First-principles data

Crystal	Space group	System	Method	Remark	Result
wurtzite GaN co-doped with Mg (16.7% of cation sites) and Ti (16.7% of cation sites)	-	stress-free, one quasi-random Ga32Mg8Ti8N48 cell, lowest unconstrained path found for polarization reversal in 48 formula units	r2SCAN+rVV10	-	transition-state cell volume normalized per cation site 23.76 Å3; axial ratio c/a at the transition state 1.602; computed electronic band gap (at the transition state) 1.79 eV
Ge-Si cleavage by aqueous HF/HCl in a GeH2(SiH3)-SiH3 cluster representing SiGe	-	3 further explicit waters, etchant at 1 mol/L, its parts already together, direct path with no adduct	PBE0-D3(BJ)/SMD//B3LYP-D4	this method missed its lab check	ΔG of the reactant complex vs. separated reactants (25 °C) 29.4 kJ/mol; Gibbs free energy of the transition state (Ge–F formation, Ge–Si cleavage, 3 H transfers) relative to the separated reactants at 25 °C 170.7 kJ/mol; G_rel of the product complex (25 °C, reference: infinitely separated reactants) 39.0 kJ/mol
4H-SiC	P63mc	vacancy of C, on the quasi-cubic site of C, net spin 0 μB at charge 0 and 1 μB at charge -1	r2SCAN + one-dimensional multiphonon theory with HSE06 coupling	a lower electronic state was found; one charge is never the lowest (negative U); the carrier changes its orbital on the way; from an extrapolated curve; such values missed their lab check badly, and real capture can be far faster	direct multiphonon-emission cross section for conduction-band electron capture at 300 K, q = 0 5.9e-17 cm²
rutile TiO2	-	(100) film at +3% biaxial strain, space group Pnn2, the ideal rutile cell's axes, single domain at 0 K and fixed strain	DFT (LDA)	the same calculation in r2SCAN+rVV10 missed its lab check; the cell is polar, so this may be a frozen ferroelectric's response; undoped rutile TiO2 comes out much too soft	mean static dielectric constant ε0 184; total (electronic + ionic) out-of-plane dielectric constant 130; εs along a 130; static permittivity in the b direction 243; static dielectric constant along c 180
EtCOOH adsorbed on amorphous Al2O3 with 7.2 OH per nm²	-	coverage 0.90 per nm², intact	ωB97M-V//r2SCAN+rVV10	not checked against measurements; one small patch, and a learned potential made the glass; the surface is metastable, as it has a lower form	binding energy to the surface (negative if bound) -1.42 eV
argon–hafnium neutral-atom pair in isolation	-	lowest electronic state found, spin-unrestricted	scalar-relativistic ωB97M-V	unlike r2SCAN's	net number of unpaired spins at a separation of 1.5 Å 2
gaseous Co(CO)4	-	name: tetracarbonylcobalt	ωB97X-D3(BJ)	-	ZPVE 0.870 eV
gas-phase reaction Zn(tBu)Cl → ZnCl + tBu	-	-	PBE0-D3(BJ)	the same calculation in ωB97M-V missed its lab check	bond dissociation enthalpy (BDE) at 298 K 239.0 kJ/mol; reaction entropy ΔSr (298 K, 1 bar) 184 J/(mol K)